Calculations on forsterite (Mg$_2$SiO$_4$) with HSE06 hybrid DFT yield a κ$_{lat}$ (a axis, 300 K, HSE06 BTE) of 5.60 W/mK, a HSE06 phonon thermal conductivity in the b direction at room temperature from Boltzmann transport theory of 10.64 W/mK, a phonon thermal conductivity along c at room temperature from Boltzmann transport calculations with the HSE06 hybrid functional of 12.17 W/mK, a phonon mean-free-path at a normalised accumulated thermal conductivity of 0.5 at room temperature (Peierls–Boltzmann equation, HSE06) of 25.0 nm, a HSE06-BTE average κ$_{lat}$ at room temperature with no isotope scattering of 9.64 W/mK and a relative weight of the four-phonon channel in the scattering of phonons that carry heat, from HSE06-based Boltzmann transport at room temperature of 4.7 %. Experiment gives it a thermal conductivity of 5.12 W/(m K) (forsterite) and a thermal conductivity of 3.3 W/(m K) (forsterite, ceramic). With HSE06 hybrid DFT, we obtain for Sn$_2$Ca$_3$N$_2$ in No. 139 (remark: without scattering by electrons; metallic, and in good metals electrons carry most of the heat; the lattice part leaves out scattering by electrons, so may be too high) a κ$_{lat}$ (a axis, 300 K, HSE06 BTE) of 4.09 W/mK, a HSE06 phonon thermal conductivity in the b direction at room temperature from Boltzmann transport theory of 4.09 W/mK, a phonon thermal conductivity along c at room temperature from Boltzmann transport calculations with the HSE06 hybrid functional of 2.90 W/mK, a HSE06-BTE average κ$_{lat}$ at room temperature with no isotope scattering of 3.76 W/mK and a lattice thermal conductivity along the most conductive direction at room temperature from the Boltzmann transport equation with HSE06 of 4.09 W/mK.